Task: estimate the ωB97M-V//ωB97X-D3(BJ) result for gas-phase H2 activation by Pt(PF3)3 through oxidative addition to yield PtH2(PF3)3 (remark: this method missed its lab check on activation energies; part of the path wasn't followed, so the barrier may be higher).
Answer: 298 K enthalpy of the transition structure for elementary step 2 of 2 on the singlet PES relative to infinitely separated reactants 17.8 kJ mol⁻¹

Q: What does r2SCAN-D4//ωB97X-D3(BJ) give for the gas-phase reaction WF6 + Si(OCH3)(OSiH3)3 → W(CH3O)F5 + SiF(OSiH3)3 (second reactant: a molecular model of a methoxy group; surface modeled: silica) (remark: not checked against measurements; part of the path wasn't followed, so the barrier may be higher)?
A: The Δ‡H at 298 K referenced to the separated reactants (singlet reaction path) is 45.0 kJ mol⁻¹.

Q: What does ωB97M-V//ωB97X-D3(BJ) give for the gas-phase ligand exchange MoF5 + BH3 → MoHF4 + BH2F (remark: not checked against measurements)?
A: The transition-state enthalpy at 298 K (relative to the separated reactants, doublet path, step 2 of 2) is -59.3 kJ/mol.

Q: What does r2SCAN-D4//ωB97X-D3(BJ) give for the exchange reaction Co(CH2CHCH2)(CO)3(g) + Si2H6(g) → CoH(CO)3(g) + CH2CHCH2SiH2SiH3(g) (remark: not checked against measurements; DFT didn't confirm the whole path; a structure keeps a stray imaginary mode; part of the path wasn't followed, so the barrier may be higher)?
A: The Δ‡H at 298 K referenced to the separated reactants (singlet reaction path) is 130.4 kJ mol⁻¹.